First-principles data

formula & system & functional & remark & quadrupole coupling C_Q of ⁷¹Ga [MHz] \\
\hline
am-Ga$_2$O$_3$ & Ga atom (bonded to 5 O at 1.90 to 1.93 Å), defect-free, melt-quenched sample 7 & HSE06 on r²SCAN geometries & such values missed their lab check; a learned potential made the glass & -16.1 \\